DFT results

Formula & Case & Method & Remark & Core-level C 1s binding energy (from the vacuum level of the adsorbate-free surface, calibrated to one measured line) [eV] \\
\hline
silylated SiO$_2$ (α-cristobalite, (101) face) with 2.4 –OSi(CH₃)₃ and 2.4 residual OH per nm² & C atom (in C4F6; bonded to 2 F and C) of reacted hexafluorobutadiene (turned into C5H3F6 (with CH3 from the slab, on Si)), coverage 0.61 × 10¹⁴ cm⁻² & HSE06 ΔSCF on r²SCAN+rVV10 geometries & its lab check passed, but had no case like this; one of several forms of this termination; other products may be lower & 294.61 \\